DFT results

1. bare amorphous InGaZnO4, C atom (bonded to 3 H and C; C-C 1.52 Å) of intact adsorbed AlMe2(OiPr), coverage 0.86 per nm²: r2SCAN on r2SCAN+rVV10 geometries (remark: one small patch, and a learned potential made the glass) Bader charge of C (ground state) -0.03 e, Bader charge of C (with the core hole, counting its charge) -1.11 e, adsorbate's gain of Bader electrons with the core hole (which overstates the charge transfer) 0.11
2. e + AsI3 → I + AsI2+ + 2e (dissociative ionization, gas phase): B2GP-PLYP-D3(BJ)//ωB97X-D3(BJ) (remark: not checked against measurements) thermochemical threshold energy at 0 K 9.86 eV
3. asymmetric 21.8° grain boundary (1 -5 3)/(1 -17 5) (Σ21) in fcc Rh: RPBE (remark: not checked against measurements) grain boundary energy 1.25 J/m²
4. a-SiO2 (4.1 OH/nm²), reaction [CHO2]* + Hf(NMe2)4 → NMe2* + [CHO2]Hf(NMe2)3 (Hf(NMe2)4 = tetrakis(dimethylamido)hafnium) at a full inhibitor layer of HCOOH (bound by HCOOH + OH* → CHO2* + H2O; 4.1 per nm²), A = 1.45 nm² per cell: rev-vdW-DF2//r2SCAN+rVV10 (remark: not checked against measurements; an unconfirmed saddle; one patch of a glass that a learned potential made; the slab has a lower form) transition-state energy (relative to the separated reactants) 0.43 eV, activation barrier (from the adsorbed state) 1.11 eV
5. gaseous Mo(PhEt), name: (ethylbenzene)molybdenum: r2SCAN-D4//ωB97X-D3(BJ) (remark: not checked against measurements) vertical ionization energy 5.65 eV, adiabatic ionization energy 5.64 eV, vertical electron affinity 0.56 eV, adiabatic electron affinity 0.63 eV, anion vertical detachment energy 0.59 eV
6. polar orthorhombic (Pca21) HfO2 with Fe on 18.8% of the cation sites and compensating vacancies on 4.69% of the O sites, stress-free, one quasi-random Hf26Fe6O61 cell, uniform polarization reversal with the polar and spacer layers swapping roles: LDA (remark: not checked against measurements; an electronic state is unsure) switching barrier 22.6 meV per formula unit, energy of the reversed state relative to the start, with the dopants left in place 11.4 meV per formula unit, spontaneous polarization (half the charge switched along c) 43.4 μC/cm²
7. Ru monomer on Co(0001) with a quarter of the first-layer atoms replaced by Sn: RPBE (remark: the added element's arrangement is assumed) energy change on exchange with a surface atom -1.025 eV
8. amorphous In-Ga-Zn oxide (In:Ga:Zn = 1:3:6), O atom (bonded to 1 Ga and 2 Zn; 1.92 Å from the defect) at interstitial H (charge -1; as a hydroxyl; nearest metals Zn at 2.4 Å, Zn at 2.5 Å, Ga at 2.8 Å, Ga at 2.9 Å and Zn at 2.9 Å): r2SCAN (remark: not checked against measurements; a learned potential made the glass; it may ionize in a larger cell; metals trap two of the electrons, and in HSE06 such forms are almost never as stable as charge +1; without the cell's charged background, about 0.2 eV higher per unit of positive charge; with the core hole its sign may differ) initial-state O 1s binding-energy shift (relative to its element's mean in the defect-free film) 0.29 eV, initial-state O 1s binding-energy shift (relative to the same atom without the defect) 0.40 eV
9. TiN(100) (clean surface), reaction Ru(C6H6)(chd) → Ru(chd)* + C6H6* (and then C6H6 leaves to the gas; Ru(C6H6)(chd) = (benzene)(1,3-cyclohexadiene)ruthenium), A = 1.16 nm² per cell: RPBE//r2SCAN+rVV10 (remark: not checked against measurements) reaction energy (from the separated reactants to the adsorbed products) 0.41 eV, reaction energy (from the separated reactants to the separated products) -0.06 eV, desorption energy of the gaseous product -0.46 eV
10. C2H4 adsorbed on Co/Si-terminated CoSi2(110): detailed balance with unit sticking on r2SCAN+rVV10//rev-vdW-DF2 (remark: the same calculation in rev-vdW-DF2 missed its lab check on binding energies) log10 of the desorption rate constant in s⁻¹ (200 °C) 0.6, log10 of the desorption rate constant in s⁻¹ (300 °C) 3.5, log10 of the desorption rate constant in s⁻¹ (400 °C) 5.4
11. reaction Ta(CH3NCH2)* → Ta* + CH3NCH2* on N-terminated ε-TaN(10-11): r2SCAN+rVV10//rev-vdW-DF2 (remark: the same calculation in rev-vdW-DF2 missed its lab check) activation barrier from the adsorbed reactant 1.54 eV
12. gallium zinc oxide (amorphous, 2 Ga per 1 Zn), Zn atom (with a share of the trapped electrons; neighbours O at 1.83 and 2.14 Å; nearest metal Ga at 2.35 Å; 1.29 Å from the defect) at an O vacancy (charge 0; the missing O was bonded to 1 Ga and 2 Zn; nearest metals Zn at 1.3 Å, Ga at 1.8 Å, Zn at 2.8 Å, Ga at 3.0 Å and Zn at 3.1 Å): r2SCAN (remark: such values missed their lab check; a learned potential made the glass; includes a lasting rearrangement of the glass) quadrupole coupling C_Q of ⁶⁷Zn -50.7 MHz, field-gradient asymmetry η 0.84
13. indium gallium oxide (amorphous, 3 In per 1 Ga), O atom (neighbours Ga at 1.90 Å (which has 4 O), In at 2.11 Å (5 O), In at 2.25 Å (6 O), In at 2.33 Å (6 O)), melt-quench model no. 3, without defects, 1 eV smearing, energy calibration from the experimental ZnO peak position: r2SCAN with a full core hole (remark: not checked against measurements; a learned potential made the glass) peak cross-section of the O K-edge absorption (1st of 2 peaks) 1.41 Mb, peak cross-section of the O K-edge absorption (2nd of 2 peaks) 0.82 Mb
14. clean Mo(110), tricarbonyl(cycloheptatriene)molybdenum adsorbed on a full inhibitor layer of acetylacetone (enol) (bound by Hacac → C5H7O2* + ½ H2; 3.3 per nm²), 1.54 nm² supercell, gas pressure 10 Pa: transition-state theory on rev-vdW-DF2//r2SCAN+rVV10 (remark: not checked against measurements; with estimated vibrations) log10 of the equilibrium fractional coverage by the intact molecule, ignoring reactions (250 °C) -9.3
15. interstitial N atom beneath the RuAl(100) surface with Al termination, 5.6 N/nm² adlayer (4 per cell), weakest-bound atom placed in its most stable position at most 2.15 Å beneath the surface, all others adsorbed: rev-vdW-DF2 (remark: metastable, as a structure with another adatom moved lies lower) largest displacement of a host atom (in the cell, from all its N atoms together) 0.70 Å, strain energy of the host lattice (in the cell, from all its N atoms together) 3.12 eV
16. BaNb4O6 (P4/mmm), geometry optimized at the r²SCAN level: r2SCAN with spin–orbit coupling + Boltzmann transport with a constant mean free path (remark: the same calculation in r2SCAN missed its lab check) ordinary weak-field Hall coefficient at 295 K (negative if electron-like) (field along a) -1.39 ×10⁻¹⁰ m³/C, ordinary weak-field Hall coefficient at 295 K (negative if electron-like) (field along c) 0.505 ×10⁻¹⁰ m³/C, ordinary weak-field Hall coefficient at 295 K (negative if electron-like) (averaged over directions) -0.758 ×10⁻¹⁰ m³/C
17. Al-for-Ru substitution at the CSL interface of RuAl(110) and 3C-SiC(111) (Si-terminated), substituting on the most open Ru site, one antisite atom per 1.64 nm², matched at 13:20 surface cells, rotated by 16.1°, SiC strained by 0.8% and -1.3%: r2SCAN (remark: not checked against measurements; an idealized interface, with no sites tried inside the SiC; the host has moments that may be an artifact) segregation energy from a substitutional site in bulk RuAl (negative if bound) 0.63 eV
18. amorphous Ga2O3, Ga atom (bonded to 5 O; 3.57 Å from the defect) at an O vacancy (charge 0; the missing O was bonded to 3 Ga; nearest metals Ga at 1.5 Å, Ga at 1.7 Å, Ga at 2.2 Å, Ga at 3.3 Å and Ga at 3.5 Å): HSE06 on r2SCAN geometries (remark: such values missed their lab check; a learned potential made the glass) quadrupole coupling C_Q of ⁷¹Ga 8.5 MHz
19. Mo(OH)* → MoO* + H* on the Si-terminated (10-11) surface of hexagonal MoSi2: optB88-vdW//rev-vdW-DF2 (remark: the same calculation in rev-vdW-DF2 missed its lab check) activation barrier from the adsorbed reactant 0.94 eV
20. 4H-silicon carbide, W substitutional on Si, 4H polytype, charge 0, spin 1, on the quasi-cubic site of Si, about C3v symmetry, nucleus: C with 4 Si at 1.88 to 1.89 Å, 4.88 Å from the atom with the most spin, mean of 3 alike: r2SCAN on HSE06 geometries (remark: in a test radical the isotropic part was over 25% off the all-electron value) isotropic ¹³C hyperfine coupling a 2.33 MHz, axial ¹³C hyperfine coupling b (A∥ = a + 2b) 0.38 MHz
21. e + TeF4 → F + TeF3+ + 2e (dissociative ionization, gas phase): PBE0-D3(BJ)//ωB97X-D3(BJ) (remark: not checked against measurements) thermochemical threshold energy at 0 K 12.75 eV
22. H2O + SiHF2(OH) → SiF2(OH)2 + H2 (in water), non-ionized species at 1 mol·L⁻¹ in pure water, solvent not modeled explicitly: LC-ωPBE-D3(BJ)/SMD//B3LYP-D4 (remark: checked against only a few measurements) Gibbs energy of reaction at 25 °C -82.1 kJ/mol
23. amorphous WO3 with an OH density of 4.1 nm⁻², as a model of native W oxide, MoO2Cl2 adsorbed on a full inhibitor layer of (dimethylamino)trimethylsilane (bound by SiMe3(NMe2) + H* → SiC3H9* + C2H7N; 2.7 per nm²), less one molecule per cell,, A = 1.46 nm² per cell: transition-state theory on ωB97M-V//r2SCAN+rVV10 (remark: not checked against measurements; one patch of a glass that a learned potential made; with estimated vibrations) Arrhenius activation energy of molecular desorption (400 °C) 0.80 eV, log10 of the rate constant of molecular desorption in s⁻¹ (250 °C) 10.3, log10 of the rate constant of molecular desorption in s⁻¹ (400 °C) 12.1, log10 of the rate constant of molecular desorption in s⁻¹ (550 °C) 13.1
24. amorphous indium gallium zinc oxide with In:Ga:Zn = 10:1:1: DD-RSH-CAM (Thomas-Fermi range) (remark: a learned potential made the glass; this method's gaps are too wide, to judge by measurements; larger cells give narrower gaps) computed gap with tail states 3.49 eV
25. gaseous Nb(NtBu)H2, name: (tert-butylimido)dihydridoniobium: binary-encounter-Bethe (BEB) theory on Hartree-Fock orbitals with an ωB97M-V threshold (remark: not checked against measurements; Hartree-Fock's electronic state may differ from DFT's) total electron-impact ionization cross section at 8 eV 0.111 Å², total electron-impact ionization cross section at 10 eV 0.399 Å², total electron-impact ionization cross section at 12 eV 1.15 Å², total electron-impact ionization cross section at 15 eV 3.21 Å², total electron-impact ionization cross section at 20 eV 7.45 Å², total electron-impact ionization cross section at 30 eV 13.2 Å²
26. reaction CHF=CF(g) + e⁻ → CHFC⁺(g) + F(g) + 2e⁻, parent molecule: 1,2-difluorovinyl radical: B2GP-PLYP-D3(BJ)//ωB97X-D3(BJ) (remark: not checked against measurements) thermochemical threshold energy at 0 K 15.36 eV
27. solid Si3O2Cl8 (SMILES Cl[Si](Cl)(Cl)O[Si](Cl)(Cl)O[Si](Cl)(Cl)Cl), crystalline molecular solid, Pnma symmetry, primitive-cell Z = 4: rev-vdW-DF2 (remark: this method missed its lab check on differences between like compounds; melting and decomposition are ignored; a very soft mode may overstate the entropy and pressure; this functional's sublimation energies depend on the pseudopotentials) log10 of the vapor pressure in Pa (0 °C) -0.7, log10 of the vapor pressure in Pa (25 °C) 0.7, log10 of the vapor pressure in Pa (50 °C) 1.9, log10 of the vapor pressure in Pa (100 °C) 3.9, sublimation temperature at a vapor pressure of 1 Torr 328 K
28. Y on Al's site in a stack of amorphous Al2O3 between Mo(110) electrodes with 6.2 more O per nm², 2.4 Å from the electrode's outer plane at interface 1, at a site bonded to 5 O, 8.9×10¹³ per cm²: r2SCAN (remark: one site in one model) number of Bader electrons that the electrode gains from the defect 0.07, length of the Y atom's shortest bond, to O 2.12 Å, Bader charge of the Y atom 2.13 e
29. B at a subsurface interstitial site of Al-terminated θ-CuAl2(001), 1.4 B atoms/nm², lowest-energy site 2.15–4.3 Å below the surface: rev-vdW-DF2 (remark: this method missed its lab check on pure metals) absorption energy (B taken from gaseous BH3 minus 3/2 H2, negative if exothermic) 0.04 eV, energy relative to B on the surface 0.19 eV
30. aqueous [Hf(C3H2O4)(OH)2(H2O)3], distorted pentagonal bipyramidal, singlet, ligand bound by 2 carboxyl O; ligand, in any protonation state: malonate: ωB97M-V/SMD//B3LYP-D4 with no outer waters lowest Wiberg bond order from Hf to the ligand's carboxyl O 0.49, highest Wiberg bond order from Hf to the ligand's carboxyl O 0.52, lowest Wiberg bond order from Hf to hydroxide 0.76, highest Wiberg bond order from Hf to hydroxide 0.86, lowest Wiberg bond order from Hf to water 0.31, highest Wiberg bond order from Hf to water 0.33
31. NiAl (Pm-3m), C-C pair (C off-centre on a vacant Ni site), CsCl type structure, 108-site supercell, 3.18 Å apart, on lattice sites 2.86 Å apart, sharing 1 host neighbour, each C beside 1 Ni and 4 Al: r2SCAN (remark: not checked against measurements; the lone C has another site of nearly the same energy; may include binding to the vacancy beside C) binding energy (positive if they attract) 0.300 eV
32. bare Cu(111), reaction Hthd → thd* + H* (by O-H scission; Hthd = 2,2,6,6-tetramethyl-3,5-heptanedione (enol)), 1.48 nm² cell: r2SCAN+rVV10 (remark: this method missed its lab check on barriers) activation barrier (from the adsorbed state) 1.04 eV, transition-state energy (relative to the separated reactants) 0.03 eV